Computed values

PBEsol with spin–orbit coupling predicts that Zr₂IrSi₂ (P4/mbm) has a room-temperature resistivity of 81.0 micro-ohm cm.

DFT-HSE06 predicts that CoPd2F9 (C2) has a high-frequency dielectric constant ε∞ of 9.55, a RI of 3.09, an optical anisotropy Δn of 2.181, a sub-bandgap reflectance of 0.261 and a clamped-ion polarisability of 26.5 Å³ per formula unit.

r2SCAN and HSE06 gives CrAsS (P2₁3) an elastic constant C11 of 210 GPa, an elastic constant C12 of 42.4 GPa and an elastic constant C44 of 57.8 GPa.

DFT-r2SCAN gives A-type Y2O3 (P-3m1) a 1D u_rms(Y) at 298 K of 0.071 angstrom and a 1D u_rms(O) at 298 K of 0.087 angstrom.

DFT-r2SCAN predicts that LaPd₂Ge (Pnma) has an atomic volume of 19.9 A^3/atom.

DFT-r2SCAN gives Ca₄BiPO (I4mm) a high-frequency dielectric constant ε∞ of 7.47, an ionic permittivity of 13.0, a RI of 2.73, an optical anisotropy Δn of 0.101, a sub-bandgap reflectance of 0.216 and a clamped-ion polarisability of 27.9 Å³ per formula unit.

r2SCAN+rVV10 gives HfHCl3 (Ima2) a binding energy per atom relative to free atoms (SOC included) of 4.08 eV/atom.

r2SCAN with spin–orbit coupling gives negative charge carriers (e⁻) in CeHf₃O₈ (P1) (remark: The electrons are so heavy that they may hop rather than move in bands, which the calculation assumes) a thermopower at 900 K for a doping level of 1e+18 cm⁻³ of -877 μV/K, a thermopower at 900 K for a doping level of 1e+19 cm⁻³ of -680 μV/K, a thermopower at 900 K for a doping level of 1e+20 cm⁻³ of -482 μV/K and a thermopower at 900 K for a doping level of 1e+21 cm⁻³ of -283 μV/K.

DFT-r2SCAN predicts that MgTiNi₂Sb₂ (I4̄2d) has a strongest infrared line wavenumber of 252 cm-1, an intensity of the strongest infrared line of 637 km/mol, an infrared intensity sum of 1978 km/mol and a maximum polar LO phonon wavenumber of 288 cm-1.

DFT-r2SCAN gives CaAgAs (Pnma) (at 300 K) a frequency below which phonons contribute 50% of κL of 37 cm-1 and a frequency below which phonons contribute 90% of κL of 151 cm-1.

r2SCAN with spin–orbit coupling gives holes in BaSe3 (P-421m) (remark: The undoped crystal's own electrons and holes change the coefficient by 10 μV/K or more up to 10¹⁸ per cm³ at 900 K, and the second set's often at heavier doping and lower temperature too. Those values hang on the gap, and on giving electrons and holes the same relaxation time. r2SCAN usually makes a gap too narrow. HSE06 gives these bands a gap of 1.85 eV) a thermopower at 600 K for a doping level of 1e+18 cm⁻³ of 764 μV/K, a thermopower at 600 K for a doping level of 1e+19 cm⁻³ of 566 μV/K, a thermopower at 600 K for a doping level of 1e+20 cm⁻³ of 373 μV/K and a thermopower at 600 K for a doping level of 1e+21 cm⁻³ of 196 μV/K.

DFT-r2SCAN predicts that CaZn(AsO₄)F (C2/c) (remark: has imaginary modes) has a most imaginary phonon frequency of -13 cm-1, a highest phonon frequency ω_max of 871 cm-1 and a frequency of the highest longitudinal optical (LO) mode at the Γ point of 870 cm-1.